Simulation summary

bare, unpassivated (001) surface of the monoclinic polymorph of HfO2, Mo atom (bonded to 6 C) of intact adsorbed Mo(CO)6, 0.95 nm⁻² coverage / PBEsol ΔSCF on r²SCAN+rVV10 geometries (remark: its lab check passed, but had no case like this; the surface is metastable, as it has a lower form; its calibration, in a metal, may not carry over; a bond of the surface opens; less sure for a transition metal in a compound) / Mo 3d5/2 BE (vs. E_vac of the adsorbate-free surface, one-point calibration to experiment): 233.31 eV
pristine CaO(100) surface, reaction Ca* + NbF5(g) → [1 Nb in Ca's place, with 3 F adsorbed]* + CaF2(g) at a top Ca atom (originally bonded to 5 O), surface area of 1.37 nm² per cell / r²SCAN+rVV10 (remark: not checked against measurements) / conversion reaction energy: -1.69 eV
monolayer of Al2Se2Te adopting the α-In2Se3 structure, layer sequence Te–Al–Se–Al–Se from top to bottom, polar form with its fourfold metal at the bottom, uniform polarization reversal at fixed lattice, starting from fourfold metal below and sixfold above, s = path length over all atoms / r²SCAN+rVV10 (remark: not checked against measurements) / height of the central anion above the average metal height at s = 2.5 Å: -0.03 Å / height of the central anion above the average metal height at s = 2.92 Å: -0.16 Å / height of the central anion above the average metal height at s = 3.24 Å: -0.22 Å / height of the central anion above the average metal height at s = 3.61 Å: -0.28 Å / height of the central anion above the average metal height at s = 3.96 Å: -0.33 Å / height of the central anion above the average metal height at s = 4.31 Å: -0.36 Å
cubic gallium(III) phosphide, Hg_Ga, spin state with total moment 1 μB for defect charge 0 and 0 μB for defect charge -1 / HISS / configuration-coordinate difference ΔQ between the q = 0 and q = -1 equilibrium geometries: 2.04 amu^½ Å / maximum displacement of any atom between the q = 0 and q = -1 geometries: 0.11 Å
gaseous GeH3Et, name: ethylgermane / binary-encounter-Bethe (BEB) theory on G0W0 levels//ωB97X-D3(BJ) (remark: this method missed its lab check) / maximum total ionisation cross section by electron impact: 10.9 Å²
wurtzite AlN in P63mc, Ge on Al's site next to interstitial H, charge +1, spin 1/2, about Cs symmetry, nucleus: Al with 4 N at 1.88 to 1.96 Å and 1 H at 1.99 Å, 1.99 Å from the atom with the most spin, mean of 2 alike / HSE06 (remark: this charge is never the stable one) / ²⁷Al nuclear quadrupole coupling constant (NQCC): 6.47 MHz / asymmetry parameter η: 0.12 / site spin magnetisation (Voronoi-cell integration): 0.004 electrons / atomic s spin population ρs (PAW sphere): -0.002 electrons / Np↑ − Np↓ in the atom's PAW sphere: -0.003 electrons / d-projected spin magnetization within the atom's PAW sphere: 0.007 electrons
IGZO in P2/m, no. 10, Al_Ga-Li_Zn associate, cation-ordered structure, total magnetic moment 1 μB for q = 0 and 0 μB for q = -1 / r2SCAN (remark: the pair isn't bound at some charges; depends on the cell's size) / configuration-coordinate difference ΔQ between the q = 0 and q = -1 equilibrium geometries: 0.58 amu^½ Å / maximum displacement of any atom between the q = 0 and q = -1 geometries: 0.04 Å
a regular As-As bond with added N near the interface of Al2O3 on As-terminated In0.5Ga0.5As(001), 1.2 Å into the In0.5Ga0.5As from interface 1, the upper As-terminated (001) face of In0.5Ga0.5As against Al2O3 / HISS (remark: one site in one model; shallow levels aren't counted; includes a wider rearrangement of the stack) / energetically favoured charge state with EF at the top of the In0.5Ga0.5As valence band: 1 e / stable charge state at the CBM of In0.5Ga0.5As: -1 e